DFT results

CCSD(T)//ωB97X-D3(BJ) predicts that the gas-phase dissociation AsF5 → AsF4 + F (remark: not checked against measurements) has a BDE at 0 K of 4.56 eV.

r²SCAN-D4//ωB97X-D3(BJ) predicts that the gas-phase dissociation MoCl5(OH) → MoCl4(OH) + Cl (remark: not checked against measurements) has a BDE at 0 K of 1.65 eV.

CCSD(T)//ωB97X-D3(BJ) predicts that the vapor-phase elimination of atomic H from AsH3 to give AsH2 (remark: not checked against measurements) has a BDE at 0 K of 3.11 eV.

B2GP-PLYP-D3(BJ)//ωB97X-D3(BJ) predicts that the gas-phase dissociation Mo(CO)3(CNMe) → Mo(CO)2(CNMe) + CO (CNMe: methyl isocyanide) (remark: not checked against measurements) has a BDE at 0 K of 1.90 eV.

B2GP-PLYP-D3(BJ)//ωB97X-D3(BJ) gives Ti(NH2)3 → Ti(NH2)2 + NH2 (gas phase) (remark: not checked against measurements) a BDE at 0 K of 4.09 eV.

PBE0-D3(BJ)//ωB97X-D3(BJ) predicts that the gas-phase dissociation NMe → N + CH3 (remark: not checked against measurements) has a BDE at 0 K of 3.33 eV.

CCSD(T)//ωB97X-D3(BJ) gives the gas-phase dissociation AlMe2(SiMe3) → AlMe2 + SiMe3 (remark: not checked against measurements) a BDE at 0 K of 2.99 eV.

ωB97M-V//ωB97X-D3(BJ) gives the vapor-phase elimination of atomic Cl from BOCl to give BO (remark: not checked against measurements) a BDE at 0 K of 5.26 eV.